formula & symmetry & case & theory & ionization potential [eV] \\
\hline
Cu2ZnSiS4 & Pc & (010) surface & DFT-r2SCAN & 5.25 \\